Relaxed structures from a DFT study of Cl substituting for Al at the metastable form of the coincidence interface of Al-terminated θ-CuAl2(001) with N-terminated WC-type TaN(0001)

They can include metastable forms and reference structures, such as a clean host or a free molecule. Learned potentials proposed many of the starting structures, and made any amorphous part.

A slab (Al70Cu35N60Ta45), relaxed in r2SCAN with the first 48 atoms held:
210
Lattice="6.0007 6.0007 0 -12.0015 6.0007 0 0 0 35.68" pbc="T T F"
Ta 0.406 1.334 13.439
Ta 2.379 3.336 13.401
Ta -6.038 5.78 13.444
Ta -8.828 6.54 13.379
Ta -4.007 7.711 13.428
Ta -4.772 10.523 13.443
Ta -2.414 2.139 13.466
Ta -5.202 2.934 13.484
Ta -0.398 4.147 13.478
Ta -3.206 4.921 13.535
Ta 4.409 5.306 13.467
Ta 1.585 6.112 13.48
Ta -1.187 6.921 13.515
Ta -6.847 8.548 13.485
Ta -2.041 9.744 13.464
N 0.813 2.938 14.83
N -1.954 3.702 14.824
N -4.922 4.561 14.791
N -7.68 5.395 14.809
N 0.007 5.747 14.82
N -10.389 6.131 14.807
N -2.795 6.582 14.825
N -5.625 7.399 14.766
N 2.019 7.687 14.844
N -8.499 8.133 14.788
N -3.623 9.255 14.849
N -1.195 0.928 14.883
N 2.797 4.888 14.87
N -6.329 10.164 14.871
N -0.79 8.56 15.039
Al -6.528 4.344 15.823
Al -5.279 8.895 15.844
Al -0.747 2.615 15.869
Al 3.145 6.457 15.865
Al -8.827 6.557 15.943
Al -2.45 8.074 15.897
Al -5.905 11.74 15.856
Al 2.391 3.307 15.981
Cu -4.434 6.116 15.994
Al 0.831 8.003 16.276
Cu -2.296 4.646 16.617
Al 0.194 5.395 16.667
Al -6.345 6.666 17.546
Al -4.558 4.31 17.619
Cu -1.106 0.701 17.705
Cu -2.805 2.608 17.842
Cu -3.472 9.281 17.811
Cu -8.476 8.254 17.87
N -1.285 1.008 6.515
N 0.716 3.008 6.51
N -2.081 3.806 6.535
N -4.876 4.602 6.535
N 2.718 5.01 6.513
N -7.678 5.402 6.508
N -0.08 5.806 6.534
N -10.485 6.207 6.499
N -2.877 6.602 6.536
N -5.68 7.405 6.513
N 1.92 7.806 6.534
N -8.482 8.209 6.498
N -0.877 8.601 6.533
N -3.679 9.405 6.512
N -6.485 10.209 6.506
Ta 0.368 1.355 7.565
Ta -2.43 2.154 7.592
Ta -5.227 2.951 7.6
Ta 2.369 3.357 7.561
Ta -0.429 4.154 7.59
Ta -3.226 4.951 7.605
Ta 4.369 5.357 7.573
Ta -6.029 5.753 7.578
Ta 1.571 6.155 7.591
Ta -8.831 6.555 7.553
Ta -1.227 6.951 7.603
Ta -4.029 7.754 7.579
Ta -6.83 8.556 7.566
Ta -2.028 9.753 7.578
Ta -4.832 10.555 7.564
N -1.212 0.933 9.141
N 0.786 2.935 9.135
N 2.791 4.938 9.14
N -7.603 5.324 9.136
N -10.412 6.129 9.124
N -5.606 7.33 9.14
N -8.407 8.135 9.125
N -3.603 9.326 9.14
N -6.409 10.132 9.134
N -2.01 3.733 9.162
N -4.803 4.528 9.163
N -0.008 5.734 9.161
N -2.801 6.525 9.165
N 1.991 7.733 9.161
N -0.803 8.526 9.162
Ta 0.387 1.331 10.542
Ta 2.391 3.334 10.535
Ta -8.81 6.53 10.525
Ta -6.809 8.534 10.547
Ta -4.809 10.529 10.542
Ta -2.409 2.132 10.571
Ta -5.208 2.931 10.581
Ta -0.411 4.133 10.568
Ta -3.208 4.929 10.588
Ta 4.394 5.333 10.554
Ta -6.007 5.731 10.555
Ta 1.593 6.134 10.57
Ta -1.205 6.93 10.585
Ta -4.006 7.725 10.554
Ta -2.004 9.727 10.557
N -1.211 0.93 11.994
N 0.785 2.931 11.978
N -2.016 3.737 12.025
N -4.814 4.538 12.026
N 2.799 4.939 11.992
N -7.615 5.332 11.98
N -0.01 5.74 12.019
N -10.423 6.135 11.968
N -2.799 6.518 12.026
N -5.626 7.349 11.982
N 1.987 7.739 12.019
N -8.414 8.142 11.964
N -0.809 8.538 12.023
N -3.607 9.33 11.986
N -6.409 10.135 11.997
Cu 1.29 1.299 17.75
Cu -0.45 3.453 18.138
Cu 2.123 6.449 18.086
Cu -6.963 3.888 18.223
Cu -3.845 6.758 18.246
Cu -6.1 9.139 18.212
Al -8.809 5.56 18.491
Al 3.853 4.677 18.942
Al -2.391 4.811 19.223
Al -1.735 7.699 19.255
Al -5.524 11.458 19.324
Al 1.667 3.066 19.538
Al 0.243 5.718 19.517
Al -4.446 2.636 19.744
Al -1.531 1.529 19.804
Al -5.608 5.477 19.816
Al -7.315 7.499 19.913
Al -4.388 8.671 19.952
Cu -9.643 6.75 20.44
Cu -0.593 3.632 20.588
Cu 2.389 6.442 20.576
Cu -6.586 3.408 20.713
Cu -3.551 6.472 20.721
Cu -6.521 9.615 20.765
Al 0.352 1.53 21.815
Al -7.632 5.48 21.817
Al 1.424 4.548 21.893
Al -1.523 5.604 21.868
Al 4.448 5.566 21.895
Al -8.658 8.753 21.941
Al -4.493 10.554 21.907
Al -2.666 2.58 21.952
Al -4.553 4.402 22.019
Al 0.371 7.473 21.993
Al -2.59 8.562 21.991
Al -5.669 7.431 22.074
Cu -9.579 6.611 22.923
Cu -0.603 3.567 22.993
Cu -3.547 6.517 23.111
Cu 2.43 6.547 23.061
Cu -6.622 3.535 23.191
Cu -6.546 9.544 23.291
Al 1.446 2.63 24.128
Al -2.711 4.406 24.139
Al -5.543 11.731 24.094
Al 0.504 5.547 24.192
Al -7.685 7.507 24.18
Al -1.629 1.595 24.276
Al -8.71 4.659 24.337
Al -5.642 5.571 24.263
Al -4.437 8.512 24.339
Al 3.391 4.659 24.407
Al -1.486 7.449 24.353
Al -4.69 2.408 24.461
Cu -0.694 3.731 25.405
Cu -3.503 6.361 25.513
Cu -6.791 3.678 25.678
Al -6.407 9.487 25.872
Cu 4.983 5.932 25.996
Cu -2.843 2.87 26.12
Cu 1.546 4.179 26.162
Cu 0.493 1.778 26.338
Al -7.122 6.234 26.45
Al -10.287 5.622 26.497
Al -9.037 8.138 26.57
Al -2.78 8.454 26.598
Al -4.782 4.679 26.824
Al -0.148 6.021 26.758
Al 2.649 6.475 26.778
Cu -5.045 7.619 26.988
Cu 0.943 8.247 27.015
Cu 3.719 4.335 27.326
Al -0.738 3.506 27.832
Al -2.58 5.782 27.853
Al -7.564 4.15 28.15
Al 5.497 5.597 28.414
Al -6.885 8.587 28.4
Cu -1.072 7.738 28.488
Al -4.413 9.954 28.488
Al -3.189 3.139 28.601
Al 1.719 4.371 28.744
Al -8.57 6.506 28.792
Al 1.039 1.678 28.858
Al -5.677 6.145 29.074
Al 1.16 6.921 29.236
Al -3.46 7.795 29.345
Al -5.544 3.428 29.647

A slab (Al69ClCu35N60Ta45), relaxed in r2SCAN with the first 48 atoms held:
210
Lattice="6.0007 6.0007 0 -12.0015 6.0007 0 0 0 35.68" pbc="T T F"
Ta 0.406 1.334 13.439
Ta 2.379 3.336 13.401
Ta -6.038 5.78 13.444
Ta -8.828 6.54 13.379
Ta -4.007 7.711 13.428
Ta -4.772 10.523 13.443
Ta -2.414 2.139 13.466
Ta -5.202 2.934 13.484
Ta -0.398 4.147 13.478
Ta -3.206 4.921 13.535
Ta 4.409 5.306 13.467
Ta 1.585 6.112 13.48
Ta -1.187 6.921 13.515
Ta -6.847 8.548 13.485
Ta -2.041 9.744 13.464
N 0.813 2.938 14.83
N -1.954 3.702 14.824
N -4.922 4.561 14.791
N -7.68 5.395 14.809
N 0.007 5.747 14.82
N -10.389 6.131 14.807
N -2.795 6.582 14.825
N -5.625 7.399 14.766
N 2.019 7.687 14.844
N -8.499 8.133 14.788
N -3.623 9.255 14.849
N -1.195 0.928 14.883
N 2.797 4.888 14.87
N -6.329 10.164 14.871
N -0.79 8.56 15.039
Al -6.528 4.344 15.823
Al -5.279 8.895 15.844
Al -0.747 2.615 15.869
Al 3.145 6.457 15.865
Al -8.827 6.557 15.943
Al -2.45 8.074 15.897
Al -5.905 11.74 15.856
Al 2.391 3.307 15.981
Cu -4.434 6.116 15.994
Al 0.831 8.003 16.276
Cu -2.296 4.646 16.617
Al 0.194 5.395 16.667
Al -6.345 6.666 17.546
Al -4.558 4.31 17.619
Cu -1.106 0.701 17.705
Cu -2.805 2.608 17.842
Cu -3.472 9.281 17.811
Cu -8.476 8.254 17.87
N -1.285 1.008 6.515
N 0.716 3.008 6.51
N -2.081 3.806 6.535
N -4.876 4.602 6.535
N 2.718 5.01 6.513
N -7.678 5.402 6.508
N -0.08 5.806 6.534
N -10.484 6.207 6.499
N -2.877 6.602 6.536
N -5.68 7.405 6.513
N 1.92 7.806 6.534
N -8.482 8.209 6.498
N -0.877 8.601 6.533
N -3.679 9.405 6.512
N -6.485 10.209 6.506
Ta 0.368 1.355 7.565
Ta -2.43 2.154 7.592
Ta -5.227 2.952 7.6
Ta 2.369 3.357 7.561
Ta -0.429 4.154 7.59
Ta -3.226 4.952 7.605
Ta 4.369 5.357 7.573
Ta -6.029 5.753 7.578
Ta 1.571 6.155 7.591
Ta -8.831 6.555 7.553
Ta -1.226 6.951 7.603
Ta -4.029 7.754 7.579
Ta -6.83 8.556 7.566
Ta -2.028 9.753 7.578
Ta -4.831 10.555 7.564
N -1.212 0.933 9.141
N 0.786 2.936 9.135
N 2.791 4.938 9.14
N -7.603 5.324 9.136
N -10.412 6.129 9.124
N -5.606 7.33 9.14
N -8.407 8.135 9.125
N -3.603 9.326 9.14
N -6.409 10.132 9.134
N -2.01 3.733 9.162
N -4.803 4.528 9.163
N -0.008 5.734 9.162
N -2.801 6.525 9.165
N 1.991 7.733 9.161
N -0.803 8.527 9.162
Ta 0.388 1.331 10.542
Ta 2.391 3.334 10.535
Ta -8.81 6.53 10.525
Ta -6.809 8.534 10.547
Ta -4.809 10.529 10.542
Ta -2.409 2.132 10.571
Ta -5.208 2.931 10.581
Ta -0.411 4.133 10.568
Ta -3.208 4.929 10.588
Ta 4.394 5.333 10.555
Ta -6.007 5.731 10.555
Ta 1.593 6.134 10.57
Ta -1.205 6.93 10.585
Ta -4.005 7.725 10.554
Ta -2.004 9.727 10.557
N -1.21 0.93 11.994
N 0.785 2.931 11.978
N -2.016 3.737 12.025
N -4.814 4.538 12.026
N 2.799 4.939 11.992
N -7.616 5.332 11.98
N -0.01 5.74 12.019
N -10.423 6.135 11.968
N -2.799 6.519 12.026
N -5.626 7.349 11.982
N 1.987 7.738 12.019
N -8.414 8.142 11.964
N -0.809 8.538 12.023
N -3.607 9.33 11.986
N -6.409 10.135 11.997
Cu 1.276 1.333 17.709
Cu 2.147 6.441 18.113
Cu -0.401 3.413 18.162
Cu -6.985 3.929 18.208
Cu -3.817 6.715 18.223
Cu -6.114 9.168 18.196
Al -8.849 5.579 18.508
Al 3.821 4.652 18.912
Al -2.337 4.783 19.2
Al -1.708 7.684 19.155
Al -5.557 11.505 19.366
Al 0.285 5.679 19.558
Al 1.694 2.938 19.663
Al -1.589 1.494 19.822
Al -4.378 2.538 19.772
Al -5.618 5.463 19.81
Al -7.369 7.48 19.899
Al -4.433 8.593 19.904
Cu -0.575 3.592 20.618
Cu -9.615 6.616 20.591
Cu -6.547 3.337 20.656
Cu 2.406 6.322 20.692
Cu -3.524 6.418 20.678
Cu -6.544 9.588 20.715
Al 0.372 1.448 21.818
Al -7.647 5.425 21.774
Al -1.528 5.545 21.907
Al 4.436 5.511 21.948
Al -2.604 8.502 21.891
Al -4.511 10.495 21.916
Al -2.694 2.475 22.02
Al -4.531 4.361 22.01
Al 1.446 4.461 22.04
Al -5.691 7.344 21.991
Al 0.418 7.391 22.033
Al -8.671 8.576 22.052
Cu -0.629 3.51 23.026
Cu -6.617 3.486 23.096
Cu -3.582 6.448 23.068
Cu -9.541 6.462 23.195
Cu -6.626 9.483 23.183
Cu 2.438 6.42 23.312
Al -1.453 1.471 24.142
Al 1.374 2.505 24.103
Al -4.616 8.462 24.148
Al -8.632 4.393 24.172
Al -2.643 4.372 24.216
Al -1.58 7.445 24.195
Al -5.658 11.478 24.161
Al -5.625 5.486 24.34
Al -4.657 2.55 24.364
Al 0.341 5.49 24.356
Al -7.476 7.49 24.372
Al 3.43 4.281 24.591
Cu -0.556 3.445 25.504
Cu -3.531 6.398 25.51
Cu -6.761 3.48 25.605
Al -9.617 6.393 25.808
Al 2.54 6.606 25.829
Cu 0.102 1.103 26.034
Cu -5.647 7.406 26.262
Cu 1.812 3.014 26.448
Al -3.399 9.041 26.355
Cu -1.478 7.299 26.663
Al -4.706 4.488 26.813
Al -1.988 4.91 26.801
Al -7.344 5.6 26.834
Cu 0.853 8.024 26.845
Al -6.038 10.688 26.827
Cu 0.525 5.33 26.917
Al -7.855 8.402 27.121
Cu 3.417 4.767 27.154
Cu -2.899 2.77 27.865
Al -1.433 0.776 27.952
Al -0.309 3.193 28.035
Al -3.525 6.937 28.041
Al -1.326 9.216 28.219
Al -10.467 7.263 28.272
Al -3.659 10.716 28.445
Al 2.043 6.457 28.534
Al -5.506 8.654 28.549
Al -0.682 6.41 28.915
Al -5.638 5.582 29.129
Al -4.947 2.899 29.31
Al -2.945 4.739 29.397
Al -7.739 7.096 29.444
Cl -8.472 7.548 31.4

A slab (Al70Cu35N60Ta45), relaxed in r2SCAN with the first 48 atoms held:
210
Lattice="6.0007 6.0007 0 -12.0015 6.0007 0 0 0 35.68" pbc="T T F"
Ta 0.406 1.334 13.439
Ta 2.379 3.336 13.401
Ta -6.038 5.78 13.444
Ta -8.828 6.54 13.379
Ta -4.007 7.711 13.428
Ta -4.772 10.523 13.443
Ta -2.414 2.139 13.466
Ta -5.202 2.934 13.484
Ta -0.398 4.147 13.478
Ta -3.206 4.921 13.535
Ta 4.409 5.306 13.467
Ta 1.585 6.112 13.48
Ta -1.187 6.921 13.515
Ta -6.847 8.548 13.485
Ta -2.041 9.744 13.464
N 0.813 2.938 14.83
N -1.954 3.702 14.824
N -4.922 4.561 14.791
N -7.68 5.395 14.809
N 0.007 5.747 14.82
N -10.389 6.131 14.807
N -2.795 6.582 14.825
N -5.625 7.399 14.766
N 2.019 7.687 14.844
N -8.499 8.133 14.788
N -3.623 9.255 14.849
N -1.195 0.928 14.883
N 2.797 4.888 14.87
N -6.329 10.164 14.871
N -0.79 8.56 15.039
Al -6.528 4.344 15.823
Al -5.279 8.895 15.844
Al -0.747 2.615 15.869
Al 3.145 6.457 15.865
Al -8.827 6.557 15.943
Al -2.45 8.074 15.897
Al -5.905 11.74 15.856
Al 2.391 3.307 15.981
Cu -4.434 6.116 15.994
Al 0.831 8.003 16.276
Cu -2.296 4.646 16.617
Al 0.194 5.395 16.667
Al -6.345 6.666 17.546
Al -4.558 4.31 17.619
Cu -1.106 0.701 17.705
Cu -2.805 2.608 17.842
Cu -3.472 9.281 17.811
Cu -8.476 8.254 17.87
N -1.286 1.008 6.515
N 0.716 3.008 6.51
N -2.082 3.806 6.535
N -4.877 4.603 6.535
N 2.717 5.011 6.513
N -7.678 5.402 6.508
N -0.08 5.806 6.534
N -10.485 6.207 6.499
N -2.878 6.602 6.536
N -5.68 7.405 6.512
N 1.92 7.806 6.533
N -8.482 8.209 6.498
N -0.877 8.601 6.533
N -3.679 9.405 6.512
N -6.485 10.209 6.506
Ta 0.368 1.355 7.565
Ta -2.43 2.154 7.592
Ta -5.227 2.952 7.6
Ta 2.369 3.357 7.561
Ta -0.429 4.154 7.589
Ta -3.227 4.952 7.605
Ta 4.369 5.357 7.573
Ta -6.029 5.753 7.578
Ta 1.571 6.155 7.591
Ta -8.832 6.556 7.553
Ta -1.227 6.951 7.602
Ta -4.029 7.754 7.579
Ta -6.831 8.556 7.566
Ta -2.028 9.753 7.578
Ta -4.832 10.555 7.564
N -1.212 0.933 9.141
N 0.786 2.935 9.135
N 2.791 4.938 9.14
N -7.603 5.324 9.136
N -10.412 6.129 9.124
N -5.606 7.33 9.14
N -8.407 8.135 9.124
N -3.603 9.326 9.14
N -6.409 10.132 9.134
N -2.01 3.733 9.162
N -4.803 4.528 9.163
N -0.008 5.734 9.161
N -2.801 6.525 9.165
N 1.991 7.733 9.161
N -0.803 8.526 9.162
Ta 0.388 1.331 10.541
Ta 2.391 3.334 10.535
Ta -8.81 6.53 10.524
Ta -6.809 8.534 10.546
Ta -4.809 10.529 10.542
Ta -2.409 2.132 10.571
Ta -5.208 2.931 10.581
Ta -0.411 4.133 10.568
Ta -3.208 4.929 10.588
Ta 4.394 5.333 10.554
Ta -6.007 5.731 10.555
Ta 1.593 6.134 10.569
Ta -1.205 6.93 10.585
Ta -4.005 7.725 10.554
Ta -2.004 9.727 10.557
N -1.21 0.93 11.994
N 0.785 2.931 11.978
N -2.016 3.737 12.025
N -4.813 4.538 12.026
N 2.799 4.939 11.992
N -7.615 5.332 11.98
N -0.01 5.74 12.019
N -10.423 6.135 11.968
N -2.799 6.519 12.026
N -5.626 7.349 11.982
N 1.987 7.739 12.019
N -8.414 8.142 11.964
N -0.809 8.538 12.023
N -3.607 9.33 11.986
N -6.409 10.135 11.997
Cu 1.275 1.34 17.71
Cu 2.145 6.442 18.115
Cu -0.405 3.417 18.163
Cu -6.983 3.921 18.208
Cu -3.815 6.72 18.22
Cu -6.111 9.157 18.196
Al -8.838 5.577 18.509
Al 3.826 4.655 18.903
Al -2.343 4.782 19.204
Al -1.706 7.681 19.157
Al -5.546 11.494 19.339
Al 0.28 5.677 19.559
Al 1.693 2.954 19.662
Al -1.582 1.489 19.824
Al -4.385 2.543 19.772
Al -5.613 5.457 19.808
Al -7.357 7.477 19.903
Al -4.427 8.593 19.905
Cu -0.581 3.587 20.621
Cu -9.611 6.624 20.585
Cu -6.552 3.337 20.666
Cu 2.403 6.33 20.69
Cu -3.519 6.419 20.679
Cu -6.54 9.594 20.698
Al 0.365 1.442 21.814
Al -7.645 5.42 21.773
Al -1.528 5.54 21.913
Al 4.436 5.508 21.944
Al -2.611 8.504 21.903
Al -4.512 10.5 21.903
Al -2.695 2.483 22.023
Al -4.535 4.363 22.01
Al 1.439 4.471 22.039
Al -5.673 7.333 21.988
Al 0.418 7.394 22.036
Al -8.677 8.59 22.047
Cu -0.631 3.508 23.036
Cu -6.625 3.486 23.109
Cu -3.574 6.442 23.073
Cu -9.554 6.47 23.159
Cu -6.611 9.479 23.153
Cu 2.436 6.43 23.312
Al -1.444 1.458 24.133
Al 1.37 2.513 24.097
Al -8.636 4.431 24.201
Al -2.646 4.358 24.228
Al -1.574 7.432 24.196
Al -4.607 8.47 24.152
Al -5.63 11.449 24.184
Al -5.604 5.465 24.338
Al -7.454 7.458 24.315
Al -4.659 2.542 24.381
Al 0.35 5.479 24.357
Al 3.439 4.305 24.542
Cu -0.557 3.447 25.532
Cu -3.511 6.378 25.511
Cu -6.766 3.45 25.607
Al -9.599 6.479 25.807
Al 2.562 6.614 25.85
Cu 0.104 1.126 26
Cu -5.601 7.348 26.263
Al -3.401 9.045 26.376
Cu 1.812 3.002 26.46
Cu -1.482 7.284 26.669
Al -4.715 4.465 26.821
Al -2.006 4.891 26.83
Al -7.368 5.574 26.763
Cu 0.504 5.357 26.9
Cu 0.854 8.002 26.886
Al -7.74 8.499 26.858
Al -5.911 10.757 26.911
Cu 3.481 4.788 27.152
Cu -2.92 2.761 27.933
Al -1.412 0.817 27.98
Al -3.528 6.928 28.049
Al -0.307 3.252 28.121
Al -1.303 9.198 28.217
Al -10.728 7.061 28.31
Al -5.553 8.607 28.547
Al 2.046 6.386 28.594
Al -3.631 10.613 28.574
Al -0.695 6.401 28.936
Al 2.497 3.38 28.953
Al -5.737 5.647 29.078
Al -8.021 7.037 29.106
Al -4.961 2.894 29.357
Al -2.986 4.755 29.43

A slab (Al69ClCu35N60Ta45), relaxed in r2SCAN with the first 48 atoms held:
210
Lattice="6.0007 6.0007 0 -12.0015 6.0007 0 0 0 35.68" pbc="T T F"
Ta 0.406 1.334 13.439
Ta 2.379 3.336 13.401
Ta -6.038 5.78 13.444
Ta -8.828 6.54 13.379
Ta -4.007 7.711 13.428
Ta -4.772 10.523 13.443
Ta -2.414 2.139 13.466
Ta -5.202 2.934 13.484
Ta -0.398 4.147 13.478
Ta -3.206 4.921 13.535
Ta 4.409 5.306 13.467
Ta 1.585 6.112 13.48
Ta -1.187 6.921 13.515
Ta -6.847 8.548 13.485
Ta -2.041 9.744 13.464
N 0.813 2.938 14.83
N -1.954 3.702 14.824
N -4.922 4.561 14.791
N -7.68 5.395 14.809
N 0.007 5.747 14.82
N -10.389 6.131 14.807
N -2.795 6.582 14.825
N -5.625 7.399 14.766
N 2.019 7.687 14.844
N -8.499 8.133 14.788
N -3.623 9.255 14.849
N -1.195 0.928 14.883
N 2.797 4.888 14.87
N -6.329 10.164 14.871
N -0.79 8.56 15.039
Al -6.528 4.344 15.823
Al -5.279 8.895 15.844
Al -0.747 2.615 15.869
Al 3.145 6.457 15.865
Al -8.827 6.557 15.943
Al -2.45 8.074 15.897
Al -5.905 11.74 15.856
Al 2.391 3.307 15.981
Cu -4.434 6.116 15.994
Al 0.831 8.003 16.276
Cu -2.296 4.646 16.617
Al 0.194 5.395 16.667
Al -6.345 6.666 17.546
Al -4.558 4.31 17.619
Cu -1.106 0.701 17.705
Cu -2.805 2.608 17.842
Cu -3.472 9.281 17.811
Cu -8.476 8.254 17.87
N -1.285 1.008 6.515
N 0.716 3.008 6.51
N -2.081 3.806 6.535
N -4.876 4.602 6.535
N 2.718 5.01 6.513
N -7.678 5.402 6.508
N -0.08 5.806 6.534
N -10.485 6.207 6.499
N -2.877 6.602 6.536
N -5.68 7.405 6.512
N 1.92 7.806 6.534
N -8.482 8.209 6.498
N -0.876 8.601 6.533
N -3.679 9.405 6.512
N -6.485 10.209 6.506
Ta 0.368 1.355 7.564
Ta -2.43 2.154 7.592
Ta -5.227 2.951 7.6
Ta 2.369 3.357 7.561
Ta -0.429 4.154 7.589
Ta -3.226 4.951 7.605
Ta 4.369 5.357 7.573
Ta -6.029 5.753 7.578
Ta 1.571 6.155 7.591
Ta -8.831 6.555 7.553
Ta -1.227 6.951 7.603
Ta -4.029 7.754 7.579
Ta -6.83 8.556 7.566
Ta -2.028 9.753 7.578
Ta -4.831 10.555 7.564
N -1.212 0.933 9.141
N 0.786 2.935 9.135
N 2.791 4.938 9.14
N -7.603 5.324 9.136
N -10.412 6.129 9.124
N -5.606 7.33 9.14
N -8.407 8.135 9.124
N -3.603 9.326 9.14
N -6.409 10.132 9.134
N -2.01 3.733 9.162
N -4.803 4.528 9.163
N -0.008 5.734 9.161
N -2.801 6.525 9.165
N 1.991 7.733 9.161
N -0.803 8.526 9.162
Ta 0.388 1.331 10.541
Ta 2.391 3.334 10.535
Ta -8.81 6.53 10.525
Ta -6.809 8.534 10.547
Ta -4.809 10.529 10.542
Ta -2.409 2.132 10.571
Ta -5.208 2.931 10.581
Ta -0.411 4.133 10.568
Ta -3.208 4.929 10.588
Ta 4.394 5.333 10.554
Ta -6.007 5.731 10.555
Ta 1.593 6.134 10.569
Ta -1.205 6.93 10.585
Ta -4.005 7.725 10.554
Ta -2.004 9.727 10.557
N -1.21 0.93 11.993
N 0.785 2.931 11.978
N -2.016 3.737 12.025
N -4.814 4.538 12.026
N 2.799 4.939 11.992
N -7.615 5.333 11.98
N -0.01 5.74 12.019
N -10.423 6.135 11.968
N -2.799 6.518 12.026
N -5.626 7.349 11.982
N 1.987 7.739 12.018
N -8.414 8.142 11.964
N -0.809 8.538 12.023
N -3.607 9.33 11.986
N -6.409 10.135 11.997
Cu 1.278 1.338 17.744
Cu 2.132 6.44 18.107
Cu -0.426 3.431 18.167
Cu -6.975 3.914 18.204
Cu -3.828 6.726 18.228
Cu -6.107 9.141 18.186
Al -8.823 5.572 18.497
Al 3.848 4.665 18.898
Al -2.366 4.781 19.218
Al -1.72 7.687 19.163
Al -5.527 11.455 19.289
Al 1.685 3.043 19.609
Al 0.251 5.699 19.551
Al -1.535 1.5 19.826
Al -4.388 2.55 19.758
Al -5.606 5.472 19.804
Al -7.336 7.49 19.886
Al -4.407 8.628 19.913
Cu -9.637 6.687 20.502
Cu -6.553 3.36 20.645
Cu -0.577 3.609 20.643
Cu 2.403 6.341 20.646
Cu -3.524 6.442 20.691
Cu -6.534 9.608 20.701
Al -7.651 5.457 21.754
Al 0.386 1.533 21.866
Al 4.461 5.545 21.903
Al -1.535 5.554 21.91
Al -2.587 8.521 21.908
Al -4.503 10.514 21.881
Al -2.661 2.552 21.979
Al -4.515 4.398 22.003
Al 1.422 4.471 22.031
Al -5.681 7.398 21.981
Al 0.375 7.405 21.984
Al -8.659 8.647 21.966
Cu -9.598 6.524 23.013
Cu -6.638 3.511 23.077
Cu -0.595 3.541 23.084
Cu -3.564 6.506 23.092
Cu 2.416 6.449 23.177
Cu -6.599 9.552 23.212
Al -4.549 8.569 24.101
Al -5.65 11.672 24.081
Al -1.549 1.589 24.169
Al -8.656 4.573 24.213
Al -5.669 5.582 24.212
Al -7.61 7.426 24.167
Al -4.645 2.581 24.267
Al 3.316 4.261 24.345
Al -2.611 4.518 24.269
Al 0.285 5.542 24.307
Al 1.353 2.355 24.435
Al -1.589 7.488 24.352
Cu -6.79 3.478 25.567
Cu -0.586 3.537 25.617
Cu -3.608 6.6 25.565
Al 2.534 6.454 25.655
Cu -2.909 2.842 26.116
Cu -5.83 7.635 26.131
Cu -0.263 0.942 26.168
Al -6.399 10.143 26.191
Al -10.021 5.983 26.379
Al -3.463 9.161 26.37
Al -4.755 4.566 26.511
Al -7.357 5.627 26.542
Al -8.361 8.195 26.577
Cu 0.861 7.959 26.719
Cu 0.597 5.404 26.852
Al -1.941 5.125 27.002
Cu 1.26 2.833 27.069
Cu 3.072 4.569 27.086
Cu -1.605 7.582 27.141
Al -1.198 2.47 27.981
Al -3.925 6.867 28.047
Al 2.409 6.823 28.343
Al 4.834 5.638 28.396
Al -6.404 8.046 28.578
Al -4.751 10.33 28.583
Al -3.535 3.635 28.661
Al -2.272 9.453 28.747
Al 0.97 1.097 28.804
Al -5.965 5.228 28.935
Al -8.532 6.201 28.875
Al 0.09 8.371 28.962
Al -9.008 8.987 29.064
Cl 0.901 6.654 30.287
